DFT results

DFT (r2SCAN) gives LiScNiGa [F-43m, #216] a formation energy of -0.48 eV/atom.